DFT results

As2Ga3InSb2 [#25] | N12 | E_f: -0.16 eV/atom
HgMgS2 [#156] | DFT-PBEsol | lowest Γ-point phonon frequency excluding acoustic modes (imaginary reported as negative): 44.98 cm⁻¹